clean Si(100)-p(2×2) with buckled dimers, surface Si atom (bonded to 3 Si, and to S of the adsorbate; 0.3 Å below the adsorbate-free surface's top heavy atom) beside reacted EtSH (split into C2H5S (on Si) and H (on Si)), coverage 0.85 per nm² by HSE06 ΔSCF on r2SCAN+rVV10 geometries (remark: its lab check passed, but had no case like this; other products may be lower) => core-level Si 2p3/2 binding energy (from the vacuum level of the adsorbate-free surface, calibrated to one measured line) 104.93 eV, core-level Si 2p3/2 binding-energy shift (relative to the substrate's own line) 0.64 eV